Simulation summary

Crystal, Symmetry, Case, Theory, Remark, Result
InGaAlAs3, Imm2, -, PBEsol, doubtful: the gap is so narrow that the bands may be inverted, hole effective mass (harmonic mean over directions) 0.047 m₀
Pb3STe2, I4/mmm, -, PW91, doubtful: the gap is so narrow that the bands may be inverted, hole effective mass (harmonic mean over directions) 0.128 m₀
CaPbS2, R-3m, -, LDA, -, hole effective mass (harmonic mean over directions) 0.301 m₀
Hf3SnGe2Si2O16, C2, -, mBJ, doubtful, hole effective mass (harmonic mean over directions) 1.911 m₀
BeZn2S3, P3m1, -, rSCAN, -, hole effective mass (harmonic mean over directions) 0.463 m₀
Zn3Cd2HgS6, Pm, -, PBEsol, -, hole effective mass (harmonic mean over directions) 0.272 m₀; ΔH_mix relative to Cd5HgS6 (Pm) and Zn5HgS6 (Pm) 7.238 meV per atom
Tl3VSeS3, R3m, -, PBEsol, -, hole effective mass (harmonic mean over directions) 0.789 m₀; ΔH_mix relative to Tl3VSe4 (I-43m) and Tl3VS4 (I-43m) -1.297 meV per atom
Sc2GaAlO6, R3, -, PBEsol, doubtful, hole effective mass (harmonic mean over directions) 1.062 m₀
monoclinic InSe, C2/m, "freestanding sheet, 3 layers", LDA, -, hole effective mass (harmonic mean over directions) 0.829 m₀
CdZn4S4Te, R3m, -, PBE+D3(BJ), doubtful: the gap is so narrow that the bands may be inverted, hole effective mass (harmonic mean over directions) 0.272 m₀
Cs2Y2Hg2SeS5, Amm2, -, PBEsol, -, hole effective mass (harmonic mean over directions) 0.558 m₀; ΔH_mix relative to CsYHgSe3 (Cmcm) and CsYHgS3 (Cmcm) 4.450 meV per atom
MgHgSe2, P-4m2, -, LDA, -, hole effective mass (harmonic mean over directions) 0.141 m₀